Calculated properties

Compound; Space group; Case; Functional; Remark; Surface energy γ [J m-2]
WGe2; I4/mmm, tetragonal; (101) slab, 12.3 Å film; PET-OMAD-S (machine-learned potential); -; 1.73
Y4RhNi; C2/c; (001) surface, 7.6 Å film; HSE06; doubtful: it includes the strain energy of another functional's geometry; 1.09